{"formula": "CsKRb2I2Br2", "sg": "I-4m2", "xc": "MS2", "remark": "doubtful: it includes the strain energy of another functional's geometry", "alloy formation enthalpy from the I4/mmm parent compounds CsRb3I2Br2 and CsK3I2Br2 [meV/atom]": 3.137}